DFT results

[RPBE] aluminum (Al) (Fm3̄m), pulled along [100] under a steady isostatic pressure of 8 GPa, otherwise free to deform, stress and strain zeroed after pressurization (remark: past the first instability in r2SCAN): true tensile stress (at 17.5% tensile strain) = 13.7 GPa, true tensile stress (at 20% tensile strain) = 15.1 GPa, true tensile stress (at 22.5% tensile strain) = 16.3 GPa, true tensile stress (at 25% tensile strain) = 17.3 GPa, true tensile stress (at 27.5% tensile strain) = 18.1 GPa, true tensile stress (at 30% tensile strain) = 18.7 GPa
[TASK on r2SCAN geometries] F-43m InAs containing 2.8×10²⁰ cm⁻³ of Si_In defects (1.56% of In sites), periodically arranged neutral impurities, cell dimensions from r2SCAN+rVV10 for the undoped crystal, no spin-orbit interaction (remark: the same calculation in HSE06 missed its lab check; the sampled k-points may miss some valleys): optical effective mass of the electrons = 0.259 m_e, unscreened plasma energy = 1.22 eV
[optB88-vdW//rev-vdW-DF2] elementary step CH₃C(CH)O* + O* → CH₃C(C)O* + OH* on Mo(321) (remark: not checked against measurements): reaction energy (each species adsorbed separately) = 0.11 eV
[optB88-vdW//rev-vdW-DF2] Al(C₂H₅)₃Cl* → Al(C₂H₅)₂Cl* + C₂H₅* on Al-terminated Al₃Ti(110) (remark: this method puts whole depositions too far uphill): reaction energy (each species adsorbed separately) = -0.21 eV
[rev-vdW-DF2] cyclo[CCH2CH2CHCHCH2CH2CH] adsorbed on Ir(111) precovered with 5.0 O per nm², periodic surface cell of 1.61 square nanometres (remark: this method missed its lab check on clean surfaces; the clean surface's cell may differ in width): change in adsorption energy from the clean surface (positive if weaker) = 0.23 eV
[HSE06 on r2SCAN geometries] InP (F-43m) with Si on 6.25% of the In sites (1.2×10²¹ cm⁻³), periodic array of neutral dopants, at the undoped r2SCAN+rVV10 lattice, no spin-orbit coupling (remark: not checked against measurements): number of free electrons per dopant = 1, theoretical band gap of the undoped host = 1.389 eV
[ωB97M-V/C-PCM//B3LYP-D4 with no outer waters and a literature proton hydration energy] deprotonation of aqueous [Sn(OH)(H₂O)₅]³⁺ to give [Sn(OH)₂(H₂O)₄]²⁺ and H⁺ (remark: the same calculation in ωB97M-V/SMD missed its lab check): pKa at 25 °C = -24.4
[DD-RSH-CAM] cubic Sc2O3 (Ia-3), H on O's site (remark: this method missed its lab check): highest stable charge = 1 e, lowest stable charge = -1 e
[rev-vdW-DF2] H-transfer step from adsorbed WHO₂Cl to the W(110) surface, WHO₂Cl* → WO₂Cl* + H* (remark: this method missed its lab check): activation barrier from the adsorbed reactant = 0.06 eV
[HSE06 ΔSCF on r2SCAN+rVV10 geometries] HfO₂(1̄11) (monoclinic, clean surface), Hf atom (bonded to 4 Cl, and to 2 O of the surface) of intact adsorbed HfCl4, surface concentration Γ = 0.76 nm⁻² (remark: its lab check passed, but had no case like this; partly dissociated, with a bond stretched by over 18%; less sure for a transition metal in a compound): core-level Hf 4f7/2 binding-energy shift (relative to the substrate's own line) = 0.81 eV
[B2GP-PLYP-D3(BJ)//ωB97X-D3(BJ)] gas-phase dissociative ionization e⁻ + W(CO)5(NCMe) → W(CO)5⁺ + MeCN + 2 e⁻, NCMe: acetonitrile (remark: not checked against measurements): thermochemical threshold energy at 0 K = 10.04 eV
[PBE0-D3(BJ)//ωB97X-D3(BJ)] gas-phase dissociative electron attachment e⁻ + GeCl3(OiPr) → GeCl3⁻ + OiPr (remark: not checked against measurements): thermochemical threshold energy at 0 K = -0.23 eV
[rev-vdW-DF2] (0001) surface of β-Si₃N₄ bearing 6.0 NH₂ and 6.0 NH per square nanometer, band of the Si-N stretch of NH2 bonded to Si (mixed with the motion of the slab's own bonds; one mode per cell) at the reacting site before the step N-H* + SiH3(NiPr2) → N-SiH3* + HNiPr2, slab model with a cell area of 1.5 nm²: mean length of the stretching bonds = 1.741 Å
[PBEsol] rutile TiO₂ supercell (8 formula units) containing 2 oxygen vacancies and 4 Y substituting for Ti, lowest-energy configuration in the search, zero-stress geometry, symmetry P1, a ≤ b along the parent rutile axes (remark: the same calculation in PBEsol on the r2SCAN+rVV10 structure missed its lab check; the rutile cell is probably only metastable): optical permittivity along a = 4.36, optical permittivity along b = 4.49, optical permittivity along c = 4.56
[r2SCAN + Boltzmann transport with a constant mean free path] Ni2ZnGe (Fm-3m), r2SCAN structure (remark: this method missed its lab check): ordinary weak-field Hall coefficient at 295 K (negative if electron-like) = 0.501 ×10⁻¹⁰ m³/C
[transition-state theory on ωB97M-V//r2SCAN+rVV10 with a CCSD(T) cluster correction] Si(100)-(2×1)-H with singly H-terminated dimer atoms, reaction Si-H* + SiCl4 → Si-SiCl3* + HCl (ligand exchange on a hydrogen-ended surface), 1.18 nm² simulation cell (remark: not checked against measurements): log10 of the rate of crossing the barrier in s⁻¹ (from the gas at 1 Torr, per free site, 100 °C) = -23.2, log10 of the rate of crossing the barrier in s⁻¹ (from the gas at 1 Torr, per free site, 200 °C) = -17.8, log10 of the rate of crossing the barrier in s⁻¹ (from the gas at 1 Torr, per free site, 300 °C) = -14.3, log10 of the rate of crossing the barrier in s⁻¹ (from the gas at 1 Torr, per free site, 400 °C) = -11.8, log10 of the rate constant of crossing the barrier in s⁻¹ (from the adsorbed state, 100 °C) = -16.6, log10 of the rate constant of crossing the barrier in s⁻¹ (from the adsorbed state, 200 °C) = -10.4
[rev-vdW-DF2//r2SCAN+rVV10] TiCl₄ on hydroxyl-covered monoclinic ZrO₂ (1̄11) with μ1-OH, bridging OH and H₂O densities of 2.3, 2.3 and 2.3 nm⁻², respectively, adsorbed as the whole molecule, 0.75 per square nanometre (remark: not checked against measurements; partly dissociated, with a bond stretched by over 18%; a bond of the surface opens): adsorption energy (negative if bound) = -1.93 eV
[LAK + Landauer transport] Σ3 (445̄)/(2̄2̄7)[11̄0] asymmetric tilt grain boundary of CsCl-structured RhAl (remark: the same calculation in r2SCAN missed its lab check on pure metals' clean boundaries; may not be converged): specific resistance = 4.50 fΩ m², mean electron reflection probability (incident from the (44-5) grain) = 64.3 %, mean electron reflection probability (incident from the (-2-27) grain) = 66.4 %, Landauer conductance per area = 0.1452 ×10¹⁵ S/m²
[r2SCAN] amorphous In-Ga-Zn-O (In:Ga:Zn = 1:3:2), O atom (bonded to 2 Ga and 1 Zn at 1.84 to 1.92 Å) (the lower in coupling of 2 such), quenched sample no. 5, free of defects (remark: such values missed their lab check; a learned potential made the glass): quadrupole coupling C_Q of ¹⁷O = 4.77 MHz, field-gradient asymmetry η = 0.33
[transition-state theory on HSE06-D3(BJ)//r2SCAN+rVV10] model SiOCH: methylated a-SiO₂, 2.8 Si-CH₃ nm⁻², 1.4 OH nm⁻², tricarbonyl(trimethylenemethane)ruthenium adsorbed on a full inhibitor layer of bis(dimethylamino)dimethylsilane (bound by SiMe2(NMe2)2 + H* → SiC4H12N* + C2H7N; 0.7 per nm²), 1.45 nm² periodic slab, gas held at 10 Pa (remark: not checked against measurements; one patch of a glass that a learned potential made; the slab may have a lower form; with estimated vibrations): log10 of the equilibrium fractional coverage by the intact molecule, ignoring reactions (250 °C) = -8.0
[rev-vdW-DF2] SiF₂* → SiF* + F* on the Si-terminated CoSi₂(111) surface (remark: this method missed its lab check): activation barrier from the adsorbed reactant = 1.03 eV, energy of the transition state relative to the gas-phase reactant = -0.98 eV
[scalar-relativistic PBE0] isolated K⁰–La⁰ atom pair, lowest state found, classical two-body scattering using the repulsive portion of V(R), COM collision energy (remark: not checked against measurements): momentum-transfer cross section (at 100 eV) = 4.96 Å², momentum-transfer cross section (at 300 eV) = 2.92 Å², momentum-transfer cross section (at 1000 eV) = 1.45 Å², momentum-transfer cross section (at 3000 eV) = 0.722 Å²
[transition-state theory on optB88-vdW//r2SCAN+rVV10] bare TiN(100), reaction [C2H6N]* + Ru(tmm)(CO)3 → [C2H6N]Ru(tmm)(CO)2* + CO (Ru(tmm)(CO)3 = tricarbonyl(trimethylenemethane)ruthenium) at a full inhibitor layer of bis(dimethylamino)dimethylsilane (bound by SiMe2(NMe2)2 → SiC4H12N* + C2H6N*; 1.1 per nm²), 1.78 nm² cell, gas at 10 Pa (remark: not checked against measurements; its electronic state is in doubt; other bonds change too; with estimated vibrations): log10 of the reverse rate constant in s⁻¹ (250 °C) = 11.1, Arrhenius activation energy of desorption of the gaseous product (250 °C) = 0.96 eV, log10 of the rate constant of desorption of the gaseous product in s⁻¹ (250 °C) = 4.6
[PBEsol on r2SCAN geometries] an extra Li atom in amorphous SnO2, charge +1, mean over cells (remark: not checked against measurements; a learned potential made the glass; may be too low, as a lower state was found): barrier to migrate 10 Å from its lowest site = 1.88 eV
[unimolecular rate theory on r2SCAN-D4//PBE0-D3(BJ)] gaseous ZrCl4, 10 Pa in N₂ carrier gas at 100 Pa (remark: the same calculation in ωB97M-V missed its lab check on main-group rates): log10 of an upper bound on the total one-step unimolecular decomposition rate in s⁻¹ (100 °C) = -50.0, log10 of an upper bound on the total one-step unimolecular decomposition rate in s⁻¹ (200 °C) = -35.9, log10 of an upper bound on the total one-step unimolecular decomposition rate in s⁻¹ (300 °C) = -26.8, log10 of an upper bound on the total one-step unimolecular decomposition rate in s⁻¹ (400 °C) = -20.5
[PBEsol on rescaled r2SCAN geometries (VASP)] silicon carbide (SiC) (P6₃mc), As_Si at a single Shockley stacking fault (1SSF) of type (3,1) on (0001), 4H, Zhdanov symbol read toward the Si-face, q = +1, referenced to its hexagonal site in bulk on the low-energy side of the polar stacking fault (remark: not checked against measurements; uncertain by about 0.005 eV from the potential step across the fault): site energy (0.9 Å from the fault's middle towards the anion face, in cubic stacking) = 0.024 eV, site energy (1.6 Å from the fault's middle towards the cation face, in hexagonal stacking) = 0.070 eV, site energy (3.5 Å from the fault's middle towards the anion face, in cubic stacking) = -0.003 eV
[r2SCAN+rVV10] HfO₂ (polar orthorhombic Pca2₁) doped with Er on 6.25% of the cation sublattice and charge-balanced by vacancies on 1.56% of O sites, (001) film, ε_xx = ε_yy = -2%, single SQS cell (Hf₃₀Er₂O₆₃): volume per cation site = 32.56 Å³, mean polar displacement of the anions from their fluorite sites = 0.285 Å, mean in-plane stress (positive if tensile) = -10.1 GPa
[LAK on r2SCAN geometries] amorphous InGaZnO₄ with a low mass density of 5.53 g cm⁻³, O atom (bonded to 1 In, 2 Ga and 1 Zn; 3.22 Å from the defect) at interstitial H (charge +1; as a hydroxyl; nearest metals In at 2.6 Å, In at 2.6 Å, Zn at 2.8 Å, Ga at 3.0 Å and Ga at 3.0 Å) (remark: such values missed their lab check; a learned potential made the glass): quadrupole coupling C_Q of ¹⁷O = 3.69 MHz
[HSE06 on r2SCAN geometries] gallium zinc oxide (amorphous, 5 Ga per 1 Zn), Ga atom (with a share of the trapped electrons; neighbours O at 1.85, 1.88 and 1.91 Å; nearest metal Ga at 2.48 Å; 3.45 Å from the defect) at interstitial H (charge -1; as a hydroxyl; nearest metals Ga at 2.6 Å, Zn at 2.7 Å, Ga at 3.1 Å, Ga at 3.2 Å and Ga at 3.3 Å) (remark: such values missed their lab check; a learned potential made the glass; metals trap two of the electrons, and in HSE06 such forms are almost never as stable as charge +1; includes a lasting rearrangement of the glass): quadrupole coupling C_Q of ⁷¹Ga = -19.2 MHz, field-gradient asymmetry η = 0.54
[LC-ωPBE-D3(BJ)/SMD//B3LYP-D4] water-induced Ga–P bond scission in aqueous Ga(OH)₂(H₂O)-PH₂ (a molecular model of GaP), 1 further explicit water, in pure water, hydrolysis (remark: this method missed its lab check; the metal has fewer neighbors than in many solids, so may react far more easily than its film; the metal may hold too few waters; ωB97M-V's barriers on metals are below measured ones): Gibbs energy barrier at 25 °C (largest rise from the reactants or any minimum reached first) = 60.7 kJ/mol, log10 of the Eyring rate per bond in s⁻¹ (25 °C, in pure water) = 2.2
[ωB97M-V//PBE0-D3(BJ)] gas-phase reaction PCl2(NiPr2) → PCl2 + NiPr2 (remark: not checked against measurements): bond dissociation enthalpy at 298 K = 305.6 kJ/mol, Gibbs energy of reaction at 298 K and 1 bar = 245 kJ/mol, Gibbs energy of reaction at 500 K and 1 bar = 203 kJ/mol, Gibbs energy of reaction at 700 K and 1 bar = 162 kJ/mol
[scalar-relativistic r2SCAN] isolated Rb⁰–Tl⁰ atom pair, pair potential normalized to the Coulomb repulsion of the bare nuclei, lowest electronic state obtained (remark: not checked against measurements; lacks spin-orbit coupling, which matters here): screening function (1.1 Å apart) = 0.00446, screening function (1.2 Å apart) = 0.00325, screening function (1.3 Å apart) = 0.00239, screening function (1.4 Å apart) = 0.00177, screening function (1.5 Å apart) = 0.00132, screening function (1.6 Å apart) = 0.000993